Simulation summary

r2SCAN+SOC run on Pd₂Bi [#36] finished: density of states within about 0.4 eV of the Fermi level = 0.352 states/eV per atom